α-Al₂O₃ in R-3c, chromium replacing aluminum, charge -2, spin 5/2, about C3 symmetry, nucleus: Al with 6 O at 1.78 to 2.00 Å, 3.85 Å from the atom with the most spin, mean of 3 alike by PBEsol on HSE06 geometries (remark: the isotropic part lacks core polarization) → isotropic ²⁷Al hyperfine coupling a 2.27 MHz, axial ²⁷Al hyperfine coupling b (A∥ = a + 2b) 0.33 MHz
wurtzite AlN in P63mc, B on Al's site next to interstitial H, charge 0, spin 1/2, about Cs symmetry, nucleus: Al with 4 N at 1.87 to 1.90 Å, 4.78 Å from the atom with the most spin, mean of 2 alike by PBEsol on HSE06 geometries (remark: this charge is never the stable one; the isotropic part lacks core polarization) → isotropic ²⁷Al hyperfine coupling a 16.8 MHz, axial ²⁷Al hyperfine coupling b (A∥ = a + 2b) 0.74 MHz